Computed values

| compound | symmetry | case | method | remark | result |
|---|---|---|---|---|---|
| Sc–Hf pair (neutral atoms, isolated) | - | lowest state found, φ defined by V(r) = (Z_1Z_2e²/4πε_0r)φ(r) | scalar-relativistic r²SCAN | not checked against measurements; lacks spin-orbit coupling, which matters here | screening function (1.6 Å apart) 0.000547; screening function (1.8 Å apart) 0.000142; screening function (2 Å apart) -5.66e-05; screening function (2.2 Å apart) -0.000131 |
| am-InGaZnO₄ | - | O atom (bonded to 2 In and 2 Ga at 1.92 to 2.16 Å), defect-free, melt-quenched sample 5 | LAK on r²SCAN geometries | such values missed their lab check; a learned potential made the glass | quadrupole coupling C_Q of ¹⁷O 2.41 MHz |
| gas-phase dissociative electron attachment e⁻ + GaMe → Ga⁻ + CH3 | - | - | PBE0-D3(BJ)//ωB97X-D3(BJ) | not checked against measurements; an atom's spin-orbit lowering may be too small | thermochemical threshold energy at 0 K 2.27 eV |
| 4H-SiC | P63mc | Ni on C's site, 4H polytype, quasi-cubic (k) C site, neutral, 1e20 defects/cm³ | PBEsol (partly with r²SCAN force constants) + T-matrix and Boltzmann transport | the same calculation in r2SCAN missed its lab check; from a small supercell, whose images affect the defect strongly | mean phonon-defect scattering rate from the mass change alone (2 THz) 0.26 ns⁻¹; mean phonon-defect scattering rate from the mass change alone (3 THz) 1.6 ns⁻¹; mean phonon-defect scattering rate from the mass change alone (4 THz) 6.9 ns⁻¹; mean phonon-defect scattering rate from the mass change alone (6 THz) 100 ns⁻¹; mean phonon-defect scattering rate from the mass change alone (8 THz) 93 ns⁻¹; mean phonon-defect scattering rate from the mass change alone (12 THz) 50 ns⁻¹ |
| a parallel bilayer of SnSe2 on ZrSe2 midway between AbC AbC and AbC BcA stacking | - | sites lettered from the bottom, anions in capitals, strained to a common lattice | HSE06-D3(BJ) on r²SCAN+rVV10 geometries | not checked against measurements; sensitive to the layer spacing, which this method didn't relax | energy relative to AbC AbC stacking 38.41 meV per unit cell |
| Mo_i in amorphous Zn₂SiO₄ | - | averaged over the lowest-energy site in each cell | HSE06 on r²SCAN geometries | not checked against measurements; a learned potential made the glass; an electronic state is unsure; a charge between them is left out, as it didn't stay on the guest | transition level above valence band (+3/+1) 3.01 eV |
| regular C-C bond with added 2 F near the interface of SiO2 on the polar faces of 4H-SiC (model 4) | - | at a depth of 1.1 Å in 4H-SiC, measured from interface 1 between its Si face (0001) and SiO₂ | HISS | one site in one model; the defect moves or rebonds away from this site; not checked against measurements | passivation reaction energy (negative if exothermic) exchanging atoms with F2 molecules (Fermi level at mid-gap of 4H-SiC) -3.46 eV; passivation reaction energy (negative if exothermic) from 2 HF, releasing H2 (Fermi level at mid-gap of 4H-SiC) 2.62 eV |
| amorphous In-Ga-Zn-O (In:Ga:Zn = 2:1:3) | - | Zn atom (neighbours O at 1.86, 1.86 and 1.98 Å; nearest metal Zn at 3.01 Å; 2.18 Å from the defect) at an O vacancy (charge +1; the missing O was bonded to 2 In, 1 Ga and 1 Zn; nearest metals In at 1.9 Å, Zn at 2.2 Å, Ga at 2.3 Å, In at 2.8 Å and Zn at 3.7 Å) | LAK on r²SCAN geometries | not checked against measurements; a learned potential made the glass; the isotropic part lacks core polarization; this form is never the stable one in HSE06 | isotropic ⁶⁷Zn hyperfine coupling -4.5 MHz; principal ⁶⁷Zn hyperfine value (smallest in size) 4.2 MHz; principal ⁶⁷Zn hyperfine value (middle in size) -7.1 MHz; principal ⁶⁷Zn hyperfine value (largest in size) -10.5 MHz |
| fluorinated (110) face of rutile-phase SnO₂ with, per square nanometer, 4.7 terminal and 4.7 bridging fluorine atoms and an additional 1.6 adsorbed HF | - | reaction HF(g) → HF(surface, split or whole), 1.29 nm² supercell | rev-vdW-DF2//r²SCAN+rVV10 | not checked against measurements; sensitive to the slab's thickness | mean reaction energy (from zero up to this coverage) -0.34 eV; mean reaction energy (from 0.8 per nm² up to this coverage) -0.35 eV |
| monoclinic zirconia | P2₁/c | chlorine-on-oxygen substitution, charge +2, spin 1/2, on the O site with 3 Zr at a mean 2.09 Å, about C1 symmetry, nucleus: Zr with 7 O at 2.05 to 2.31 Å, 2.15 Å from the atom with the most spin | HSE06 | this charge is never the stable one; the isotropic part is numerically unsure by about 3 MHz; the isotropic part lacks core polarization | principal ⁹¹Zr hyperfine value (smallest in size) 9.79 MHz; principal ⁹¹Zr hyperfine value (middle in size) 10.3 MHz; principal ⁹¹Zr hyperfine value (largest in size) 11.8 MHz |
| Na–Si pair (neutral atoms, isolated) | - | lowest-energy electronic solution found, vs. two non-interacting atoms | scalar-relativistic PBE0 | not checked against measurements | interaction energy (0.8 Å apart) 94.63 eV; interaction energy (0.9 Å apart) 58.73 eV; interaction energy (1 Å apart) 38.16 eV; interaction energy (1.1 Å apart) 25.91 eV; interaction energy (1.2 Å apart) 18.27 eV; interaction energy (1.3 Å apart) 13.23 eV |
| (0001)-oriented β-Si₃N₄ covered by NH₂ and NH species at respective areal densities of 6.0 and 6.0 per nm² | - | etch step (*N)2(*NH)Si(OCH3) + HF(g) + H2O(g) → (*N)2(*NH)SiF + CH3OH(g) + H2O(g) (HF replacing OCH3, with H2O as the proton's relay), cell area 1.50 nm² | transition-state theory on HSE06-D3(BJ)//r²SCAN+rVV10 with a CCSD(T) cluster correction | r2SCAN+rVV10 missed its lab check on barriers; a lower path may exist | log10 of the rate constant of crossing the barrier in s⁻¹ (from the adsorbed state, 25 °C) -19.0; log10 of the rate constant of crossing the barrier in s⁻¹ (from the adsorbed state, 250 °C) -5.9; log10 of the rate constant of crossing the barrier in s⁻¹ (from the adsorbed state, 600 °C) 1.2 |
| gaseous tBuNH2 | - | name: tert-butylamine | binary-encounter-Bethe (BEB) theory on Hartree-Fock orbitals with an ωB97M-V threshold | not checked against measurements | electron-impact ionization rate coefficient (Maxwellian electrons, kT = 2 eV) 2.3e-16 m³/s; electron-impact ionization rate coefficient (Maxwellian electrons, kT = 3 eV) 2e-15 m³/s; electron-impact ionization rate coefficient (Maxwellian electrons, kT = 5 eV) 1.4e-14 m³/s; electron-impact ionization rate coefficient (Maxwellian electrons, kT = 10 eV) 8.3e-14 m³/s |
| pristine Ru(0001) | - | Cl atom (bonded to Hf, and to 2 Ru of the surface; one of 2 alike) of intact adsorbed HfCp2Cl2, areal coverage of 0.99 per square nanometer | PBEsol ΔSCF on r²SCAN+rVV10 geometries | its lab check passed, but had no case like this; at best metastable, as a reacted form is lower | core-level Cl 2p3/2 binding energy (from the Fermi level, calibrated to one measured line) 199.29 eV |
| Si–H bond-breaking reaction of Si(OH)F₂-H with water in the aqueous phase | - | associative mechanism in pure water, 3 extra explicit H2O, alternative to the lowest-energy path found | ωB97M-V/C-PCM//B3LYP-D4 | this method missed its lab check | Gibbs energy barrier at 25 °C (largest rise from the reactants or any minimum reached first) 87.2 kJ/mol |
| 180° domain wall of (100) orientation in HfO₂ in its polar orthorhombic Pca2_1 structure | - | tetragonal motif and polar-layer registry both preserved, strains ε_aa = +3% and ε_bb = 0% transverse to the polarization | LDA on r²SCAN+rVV10 geometries | not checked against measurements | wall energy 280.5 mJ/m²; barrier for the whole wall to move one step (with oxygen staying in its cation tetrahedron) 142.7 mJ/m² |